{"compound": "HfTiSnSiO₈", "space_group": "I4̄m2", "method": "PBE+U", "remark": "doubtful: the cell and its end members may not have kept one structure", "enthalpy of mixing ΔH_mix from the I4̄m2 end members Hf₂SnSiO₈ and Ti₂SnSiO₈ [meV per atom]": -18.29}